First-principles data

With GGA-PBEsol, we obtain for the (110) rock salt titanium nitride surface (film 7.4 angstroms in thickness) an avg. NN distance r_NN of 2.010 Å, a slab thickness between the outermost nuclei of 5.872 Å and a minimum interatomic distance of 1.963 Å.